Computed values

| formula | system | theory | magnetic ions' share of the states at the poorer edge of the gap by DMFT, taken as 0 if there is no gap or a wide band sets it [%] |
|---|---|---|---|
| 3R-CuFeO2 | double counting: fixed, kelvin: 600 | PBEsol+DMFT at 600 K with a fixed double counting | 0.00 |